Computed values

Formula  Symmetry  System  Functional  Remark  Result
BaCuSi  P4/nmm, no. 129  (100)-oriented surface, 4.2-Å-thick slab  PBEsol  doubtful  density of electronic states g(E) within roughly 0.2 eV on either side of the Fermi level 0.490 states/eV per atom
Hf3MgN  Cmcm, no. 63  (110)-oriented surface, 12.5-Å-thick slab  PBEsol  -  WF 3.3 eV
TiZrTaSe6  -  Cd substituting for Ti in a sheet, 1 in 4  LDA  -  WF 5.4 eV
AgAl3NiPt  P3m1, no. 156  neutral Ag self-interstitial (Ag_i), 24-site supercell  r²SCAN  doubtful: a label or description may not fit the structure that was computed  greatest distance moved by any host atom 2.258 Å
ZrTiN  C2/m  neutral N vacancy, 36-atom cell  r²SCAN  -  density of electronic states g(E) within roughly 0.4 eV on either side of the Fermi level 0.694 states/eV per atom
AgBaO2  Cmmm, no. 65  -  HSEsol  -  density of electronic states g(E) within roughly 0.4 eV on either side of the Fermi level 0.127 states/eV per atom
CuPt2  -  (0001)-oriented film, approx. thickness 13 Å, Au instead of the outermost Pt  PBEsol+SOC  doubtful  WF 5.1 eV
mercury sulfide  Pmmn, no. 59  (100)-oriented surface, 8.4-Å-thick slab  HSE06  -  mean nearest-neighbor separation 2.487 Å; slab thickness between the outermost nuclei 6.770 Å; shortest nearest-neighbor distance 2.454 Å
AgAl5  P-3m1  (10-10) surface, 12.4 Å film  r2SCAN+SOC  -  density of electronic states g(E) within roughly 0.2 eV on either side of the Fermi level 0.356 states/eV per atom
CoF6Sn  R-3, no. 148  (10-10)-oriented surface, 7.6-Å-thick slab  PBEsol  -  net magnetization 0.4 μ_B/atom
Se8Sn2TaTi  C2/m, no. 12  neutral Se-site vacancy (VSe) (site 1 of 4), 24-atom cell, chemical potentials of the pure elements  r2SCAN+D3(BJ)  -  formation enthalpy 1.6 eV
Ti4FeZn  P4/mmm  -  PBEsol  -  atomic volume 15 Å^3/atom
BrCaI2K  P21/m, no. 11  (010)-oriented surface, 9.2-Å-thick slab  HSE06  -  γ_surf 0.2 J/m2
NbSeTi  P4/nmm, no. 129  -  HSE06+D3(BJ)  -  theoretical electronic band gap 0.0 eV
strontium copper oxychloride  I4/mmm, no. 139  -  PBEsol+DMFT  -  long-time d-shell moment in the paramagnet (maximum over sites) 0.811 μB; maximum short-time (τ = 0) d-shell moment 0.922 μB
Ag3Hf2Pd  P4mm, no. 99  Au on the Pd site (AuPd), on 1 of 4 sublattice sites  r²SCAN  -  energy of substitution 0.4 eV
AsHgSbSn3  P21/m, no. 11  (010)-oriented surface, 4.1-Å-thick slab  PBEsol  -  γ_surf 0.4 J/m2
PtS2Cl2  C2/m  sheet, 4 layers  r2SCAN+rVV10  -  theoretical electronic band gap 0.9 eV
LaPTe  -  (010) film, about 8 Å thick (on the ordered crystal's own axes), with Se for the outermost Te  HISS+SOC  -  theoretical electronic band gap 0.4 eV
C5NbZr5  C2/m, no. 12  Hf on the Zr site (HfZr) (site 1 of 3), on 1 of 15 sublattice sites  r²SCAN  -  cell parameter a 10.40 Å; b-axis lattice constant 4.663 Å; c 6.599 Å; average distance from the impurity site to the 4 nearest atoms 2.308 Å; relative change in volume per atom -0.255 %
AgAuPd2Sn4  P-3m1, no. 164  (11-20)-oriented surface, 10.4-Å-thick slab  r²SCAN  -  density of electronic states g(E) within roughly 0.2 eV on either side of the Fermi level 0.387 states/eV per atom
SnSe5  C2/m  sheet, 1 layer  HSE06+D3  -  theoretical minimum vertical band gap 1.637 eV
AsBaGe  P-6m2, no. 187  (11-20)-oriented surface, 9.2-Å-thick slab  r2SCAN+SOC  -  density of electronic states g(E) within roughly 0.2 eV on either side of the Fermi level 0.369 states/eV per atom
Al3Au4GeSr2  P-4m2, no. 115  Ga on the Ge site (GaGe), on 1 of 4 sublattice sites  r2SCAN+SOC  doubtful: it includes the strain energy of another functional's geometry  energy of substitution -0.5 eV